DFT results

Compound  Symmetry  Case  Functional  E_form [eV]
tetragonal barium platinum phosphide BaPt2P  #141  neutral missing Ba atom, 32-site supercell, all Δμ = 0 relative to the elemental phases  r²SCAN  4.58